| crystal | symmetry | case | method | remark | energy difference ΔE with respect to the P31c phase [meV per atom] |
|---|---|---|---|---|---|
| beta-silicon nitride | P6_3/m, No. 176 | starting from the P63 structure | MACE-MPA-0+D3(BJ) (machine-learned potential) | - | -8.99 |
| beta-Ge3N4 | P63/m | started as P63/m | GGA-PBE | doubtful: it includes the strain energy of another functional's geometry | 2.44 |
| gamma-tin nitride | - | - | r2SCAN+D3(BJ) | doubtful: it includes the strain energy of another functional's geometry | -165.7 |